Formula; System; Functional; Remark; Fermi contact coupling A_iso of ¹⁷O [MHz]; ¹⁷O hyperfine tensor eigenvalue closest to zero [MHz]; Intermediate-magnitude principal component of the oxygen-17 hyperfine interaction [MHz]; Largest-magnitude principal component of the oxygen-17 hyperfine interaction [MHz]
amorphous In-Ga-O with In:Ga = 1:5; "O atom (neighbours Ga at 1.84 Å (which has 4 O), Ga at 1.99 Å (5 O), In at 2.19 Å (5 O); H at 1.93 Å; 1.93 Å from the defect) at interstitial H (charge 0; as H on metal; nearest metals Ga at 2.1 Å, Ga at 2.2 Å, Ga at 2.9 Å, Ga at 2.9 Å and In at 3.1 Å)"; r²SCAN; "a learned potential made the glass; the structure isn't a minimum in HSE06; this form is never the stable one in HSE06"; -71.0; -35.0; -37.0; -140
amorphous InGaZnO₄; "O atom (neighbours Ga at 2.03 Å (which has 5 O), Ga at 2.07 Å (5 O), In at 2.08 Å (5 O), In at 2.20 Å (6 O); 2.53 Å from the defect) at an O vacancy holding two H (charge +1; as two H on metals; the missing O was bonded to 3 In and 1 Zn; nearest metals Zn at 1.7 Å, In at 2.3 Å, In at 2.3 Å, In at 2.5 Å and Zn at 3.0 Å)"; r²SCAN; "a learned potential made the glass; the structure isn't a minimum in HSE06; this form is never the stable one in HSE06"; -13.8; -3.2; -3.3; -35.0
amorphous multicomponent oxide with In, Ga and Zn cations in a mole ratio of 1:3:6; "O atom (neighbours Zn at 1.99 Å (which has 4 O), In at 2.09 Å (5 O), Zn at 2.16 Å (4 O), Zn at 2.16 Å (5 O); 2.43 Å from the defect) at interstitial H (charge 0; as H on metal; nearest metals Zn at 1.7 Å, Zn at 1.7 Å, Ga at 2.5 Å, Zn at 2.9 Å and In at 3.4 Å)"; HSE06 on r²SCAN geometries; "a learned potential made the glass; the structure isn't a minimum in HSE06; this form is never the stable one in HSE06"; -35.9; -19.8; -20.1; -67.9
amorphous In-Ga-O with In:Ga = 1:1; "O atom (neighbours Ga at 1.88 Å (which has 4 O), In at 2.12 Å (6 O), In at 2.25 Å (6 O); 1.91 Å from the defect) at an O vacancy (charge +1; the missing O was bonded to 1 In and 2 Ga; nearest metals Ga at 1.7 Å, Ga at 2.0 Å, In at 2.3 Å, In at 3.5 Å and In at 3.5 Å)"; LAK on r²SCAN geometries; "not checked against measurements; a learned potential made the glass; this form is never the stable one in HSE06"; -67.3; -52.2; -53.0; -96.6